Simulation summary

crystal	space group	method	formation energy [eV per atom]
AsClTe	No. 38	r2SCAN+D4	-0.26
K2CrReO6	Fm-3m	r2SCAN+U	-2.11